Calculations on an Au atom occupying a Sn lattice site in rutile stannic oxide (charge 0, spin 1/2, about C2h symmetry, nucleus: Au with 6 O at 2.01 to 2.20 Å, part of the defect and with the most spin) with r2SCAN on HSE06 geometries (remark: transition-metal guests' couplings missed their lab check; the orbital term is left out, and may be large) yield an isotropic ¹⁹⁷Au hyperfine coupling a of -71.0 MHz and an axial ¹⁹⁷Au hyperfine coupling b (A∥ = a + 2b) of 18.4 MHz.
Calculations on a Cr interstitial paired with Au at a substitutional site in silicon (charge 0, spin 3/2, about C3v symmetry, nucleus: Au with 4 Si at 2.32 to 2.50 Å and 1 Cr at 2.61 Å, part of the defect, 2.61 Å from the atom with the most spin) with HSE06 (remark: transition-metal guests' couplings missed their lab check; may be spin-contaminated; sensitive to the k-mesh; the orbital term is left out, and may be large) yield an isotropic ¹⁹⁷Au hyperfine coupling a of 20.7 MHz and an axial ¹⁹⁷Au hyperfine coupling b (A∥ = a + 2b) of 3.72 MHz.